crystal & system & functional & remark & result \\
\hline
antiparallel HfS$_2$/ZrS$_2$ heterobilayer (HfS$_2$ on top) sliding from AbC AcB to AbC BaC stacking & sites lettered from the bottom, anions in capitals, strained to a common lattice & DFT (LDA) & not checked against measurements; the LDA lacks long-range dispersion & interlayer binding energy (in AbC AcB stacking) 10.90 meV/Å² \\
pair of identically oriented H-MoTe$_2$ monolayers gliding over each other from AbA BcB to AbA CaC stacking & at +2% biaxial strain, sites lettered from the bottom, anions in capitals & optB86b-vdW & not checked against measurements; sensitive to the choice of valence shells & layer-layer binding energy 24.59 meV/Å²; interlayer slip barrier 24.71 meV per unit cell; areal sliding energy barrier 2.216 meV/Å²; peak shear stress between the layers 543 MPa \\
a 5-layer stack of WSe2 in AbA BcB CaC AbA CaC stacking & sites lettered from the bottom, anions in capitals & r2SCAN+rVV10 & not checked against measurements & binding energy per pair of adjacent layers 21.88 meV/Å² \\
monolayer MoS2 on a polar monolayer of CuInP2Se6 & 2×2 on 1×1 cells, the polar layer strained to fit, the polar layer's dipole towards MoS2, which lies on its side with the Cu & rev-vdW-DF2 & not checked against measurements & layer-layer binding energy 19.29 meV/Å²; interlayer separation measured between the facing planes of atoms 3.280 Å; voltage of the top-side vacuum with respect to the bottom-side vacuum 0.210 V \\
bilayer of WSSe (Se-W-S from the bottom) on MoSSe (Se-Mo-S from the bottom) sliding from AbA BcB to AbA CaC stacking & sites lettered from the bottom, anions in capitals, strained to a common lattice & optB86b-vdW & not checked against measurements; sensitive to the choice of valence shells & interlayer E$_{bind}$ for AbA CaC stacking 25.55 meV/Å²; energy barrier for sliding out of AbA CaC stacking 20.12 meV per unit cell; interlayer sliding barrier per unit area starting from the AbA CaC configuration 2.229 meV/Å²; sliding barrier (out of AbA BcB stacking) 11.76 meV per unit cell; maximum interlayer shear stress τ$_{max}$ (from AbA CaC stacking) 571 MPa \\
a stack of MoSe2, WSe2 and WSe2 (bottom to top) in AbA BaB AbA stacking & sites lettered from the bottom, anions in capitals, strained to a common lattice & DFT (LDA) & not checked against measurements; the LDA lacks long-range dispersion & binding energy per pair of adjacent layers 13.49 meV/Å² \\
α-In$_2$Se$_3$ bilayer whose upper layer (4-fold side up) shifts laterally from BaCcB to CbAaC over an AbBcA lower layer (4-fold side down) & at +1% biaxial strain, sites lettered from the bottom, anions in capitals & DFT (LDA) & not checked against measurements; the LDA lacks long-range dispersion & layer-layer binding energy 11.83 meV/Å² \\
bilayer of H-WSTe (S-W-Te from the bottom) on MoSe2 sliding from AbA BcB to AbA CaC stacking & sites lettered from the bottom, anions in capitals, strained to a common lattice & optB86b-vdW & not checked against measurements; sensitive to the choice of valence shells & interlayer binding energy (in AbA BcB stacking) 25.46 meV/Å²; sliding barrier (out of AbA BcB stacking) 20.78 meV per unit cell; sliding barrier per area (out of AbA BcB stacking) 2.181 meV/Å²; energy barrier for sliding out of AbA CaC stacking 14.06 meV per unit cell; peak interlayer shear stress (out of AbA BcB stacking) 552 MPa \\
0°-aligned MoS$_2$ bilayer undergoing interlayer slip from AbA-BcB to AbA-CaC stacking & at -1% biaxial strain, sites lettered from the bottom, anions in capitals & rev-vdW-DF2 & not checked against measurements; sensitive to the choice of valence shells & layer-layer binding energy 22.61 meV/Å²; interlayer slip barrier 15.57 meV per unit cell; areal sliding energy barrier 1.833 meV/Å²; peak shear stress between the layers 514 MPa \\
bilayer of α-In2Se3-type Ga2Se3 (fourfold side up) on α-In2Se3-type Ga2Se3 (fourfold side down) sliding from AbBcA BaCcB to AbBcA CbAaC stacking & sites lettered from the bottom, anions in capitals & optB86b-vdW & not checked against measurements; sensitive to the choice of valence shells & layer-layer binding energy 20.45 meV/Å²; peak shear stress between the layers 336 MPa \\
5L-WS$_2$ in the AbA/BaB/AbA/BaB/AbA configuration & sites lettered from the bottom, anions in capitals & r2SCAN+rVV10 & not checked against measurements & binding energy per pair of adjacent layers 22.73 meV/Å²; electrostatic potential step Δφ across the slab (vacuum above minus below) 0.0 mV; out-of-plane polarization P_2D (positive upward) 0.000 pC/m \\
bilayer HfS$_2$ in antiparallel alignment as it slides from the AbC AcB to the AbC BaC configuration & at -4% biaxial strain, sites lettered from the bottom, anions in capitals & rev-vdW-DF2 & not checked against measurements; sensitive to the choice of valence shells & layer-layer binding energy 19.79 meV/Å²; interlayer slip barrier 10.91 meV per unit cell; areal sliding energy barrier 1.045 meV/Å²; peak shear stress between the layers 261 MPa \\
monolayer WS2 on a polar monolayer of α-In2Se3-type Al2Se3 & 2×2 on √3×√3 cells, rotated by 30°, the polar layer strained to fit, the polar layer's dipole towards WS2, which lies on its fourfold side & rev-vdW-DF2 & not checked against measurements & layer-layer binding energy 16.31 meV/Å²; interlayer separation measured between the facing planes of atoms 3.420 Å; voltage of the top-side vacuum with respect to the bottom-side vacuum 1.698 V \\
4-layer MoSe$_2$ slab with stacking order AbA-BcB-AbA-BaB & sites lettered from the bottom, anions in capitals & DFT (LDA) & not checked against measurements; the LDA lacks long-range dispersion & binding energy per pair of adjacent layers 13.13 meV/Å² \\
bilayer of WSSe (S-W-Se from the bottom) on MoSe2 sliding from AbA BaB to AbA CbC stacking & sites lettered from the bottom, anions in capitals, strained to a common lattice & rev-vdW-DF2 & not checked against measurements; sensitive to the choice of valence shells & interlayer E$_{bind}$ for AbA BaB stacking 22.58 meV/Å²; energy barrier for sliding out of AbA BaB stacking 23.92 meV per unit cell; interlayer sliding barrier per unit area starting from the AbA BaB configuration 2.597 meV/Å²; activation barrier E$_a$ along the sliding path from AbA CbC stacking 6.18 meV per unit cell; maximum interlayer shear stress τ$_{max}$ (from AbA BaB stacking) 570 MPa \\
4-layer stack of InSe in AbbA CaaC AbbA BccB stacking & sites lettered from the bottom, anions in capitals & r2SCAN+rVV10 & not checked against measurements & binding energy per pair of adjacent layers 14.88 meV/Å²; electrostatic potential step Δφ across the slab (vacuum above minus below) -0.7 mV; out-of-plane polarization P_2D (positive upward) -0.006 pC/m \\
antiparallel bilayer of Bi2Se3 on InSe sliding from AbbA BaCbA to AbbA CbAcB stacking & sites lettered from the bottom, anions in capitals, strained to a common lattice & rev-vdW-DF2 & not checked against measurements; sensitive to the choice of valence shells & interlayer binding energy (in AbbA CbAcB stacking) 17.82 meV/Å²; sliding barrier (out of AbbA CbAcB stacking) 32.33 meV per unit cell; sliding barrier per area (out of AbbA CbAcB stacking) 2.227 meV/Å²; sliding barrier (out of AbbA BaCbA stacking) 13.33 meV per unit cell; peak interlayer shear stress (out of AbbA CbAcB stacking) 453 MPa \\
antiparallel PtS$_2$/HfS$_2$ heterobilayer (PtS$_2$ on top) sliding from AbC AcB to AbC BaC stacking & sites lettered from the bottom, anions in capitals, strained to a common lattice & optB86b-vdW & not checked against measurements; sensitive to the choice of valence shells & interlayer binding energy (in AbC AcB stacking) 21.93 meV/Å²; sliding barrier (out of AbC AcB stacking) 20.03 meV per unit cell; sliding barrier per area (out of AbC AcB stacking) 1.808 meV/Å²; sliding barrier (out of AbC BaC stacking) 10.34 meV per unit cell; peak interlayer shear stress (out of AbC AcB stacking) 395 MPa \\
WS$_2$ monolayer on a polar CuInP$_2$S$_6$ monolayer & 2×2 on 1×1 cells, the polar layer strained to fit, the polar layer's dipole towards WS2, which lies on its side with the Cu & r2SCAN+rVV10 & not checked against measurements & layer-layer binding energy 17.13 meV/Å²; interlayer separation measured between the facing planes of atoms 3.310 Å; voltage of the top-side vacuum with respect to the bottom-side vacuum 0.491 V; sheet density of electrons donated to WS$_2$ by the polar layer 1.06 ×10¹² cm⁻² \\
monolayer H-MoTe2 on a polar monolayer of α-In2Se3-type Ga2S3 & 1×1 on 1×1 cells, the polar layer strained to fit, the polar layer's dipole towards H-MoTe2, which lies on its fourfold side & r2SCAN+rVV10 & not checked against measurements & layer-layer binding energy 18.64 meV/Å²; interlayer separation measured between the facing planes of atoms 3.390 Å; voltage of the top-side vacuum with respect to the bottom-side vacuum 1.601 V; electron transfer from the polar layer to H-MoTe2 0.23 ×10¹² cm⁻² \\
bilayer of α-In2Se3-type Ga2S3 (fourfold side down) sliding from AbBcA BcCaB to AbBcA CaAbC stacking & sites lettered from the bottom, anions in capitals & rev-vdW-DF2 & not checked against measurements; sensitive to the choice of valence shells & interlayer binding energy (in AbBcA BcCaB stacking) 16.73 meV/Å²; peak interlayer shear stress (out of AbBcA BcCaB stacking) 356 MPa \\
5-layer stack of BN in Ab Bc Ab Ba Ac stacking & sites lettered from the bottom, anions in capitals & r2SCAN+rVV10 & not checked against measurements & binding energy per pair of adjacent layers 21.50 meV/Å²; electrostatic potential step Δφ across the slab (vacuum above minus below) 115.5 mV; out-of-plane polarization P_2D (positive upward) 1.023 pC/m \\
GaS monolayer on a polar CuInP$_2$S$_6$ monolayer & √3×√3 on 1×1 cells, rotated by 30°, the polar layer strained to fit, the polar layer's dipole away from GaS, which lies on its side without the Cu & r2SCAN+rVV10 & not checked against measurements & layer-layer binding energy 14.94 meV/Å²; interlayer separation measured between the facing planes of atoms 3.220 Å; voltage of the top-side vacuum with respect to the bottom-side vacuum -0.489 V; sheet density of electrons donated to GaS by the polar layer 0.23 ×10¹² cm⁻² \\
parallel bilayer van der Waals heterostructure of PtSe$_2$ on ZrS$_2$ undergoing interlayer sliding from AbC AbC to AbC BcA & sites lettered from the bottom, anions in capitals, strained to a common lattice & DFT (LDA) & not checked against measurements; the LDA lacks long-range dispersion & interlayer binding energy (in AbC AbC stacking) 14.57 meV/Å² \\